Calculated properties

TiN(111) slab with NH groups filling all the positions that would continue the N sublattice, MoF6 adsorbed, 0.93 nm² cell | r2SCAN+rVV10 (remark: not checked against measurements; crowded by its periodic images; the adsorbed molecule is an ion) | molecular adsorption energy (negative if bound): -2.10 eV
amorphous HfO₂ with 6.7×10¹⁴ OH/cm², reaction O-H* + ZrCl4 → O-ZrCl3* + HCl at a full inhibitor layer of butanethiol (bound by BuSH + OH* → C4H9S* + H2O; 3.3 per nm²), less one molecule per cell,, 1.19 nm² cell, gas at 10 Pa | transition-state theory on optB88-vdW//r2SCAN+rVV10 (remark: not checked against measurements; an unconfirmed saddle; one patch of a glass that a learned potential made; with estimated vibrations) | Arrhenius activation energy of the reaction from the adsorbed state (250 °C): 0.91 eV | log10 of the rate constant of the reaction from the adsorbed state in s⁻¹ (250 °C): 4.4 | log10 of the reverse rate constant in s⁻¹ (250 °C): 12.5 | log10 of the reaction probability per collision (250 °C): 0.0
bare W(110) surface, tetrakis(dimethylamido)hafnium adsorbed on a full inhibitor layer of pinacolborane (bound by HBpin → BC6H12O2* + ½ H2; 2.7 per nm²), less one molecule per cell,, 1.48 nm² cell, gas at 10 Pa | transition-state theory on optB88-vdW//r2SCAN+rVV10 (remark: not checked against measurements; with estimated vibrations) | log10 of the equilibrium fractional coverage by the intact molecule, ignoring reactions (250 °C): -2.9
amorphous SiO₂ dried to 1.4 free OH per nm², with strained Si atoms exposed, HfCl4 adsorbed on a full inhibitor layer of (dimethylamino)trimethylsilane (bound by SiMe3(NMe2) → SiC3H9* + C2H6N*; 0.7 per nm²), 1.45 nm² cell, gas at 10 Pa | transition-state theory on rev-vdW-DF2//r2SCAN+rVV10 (remark: not checked against measurements; one patch of a glass that a learned potential made; the slab has a lower form; with estimated vibrations) | log10 of the equilibrium fractional coverage by the intact molecule, ignoring reactions (250 °C): -7.1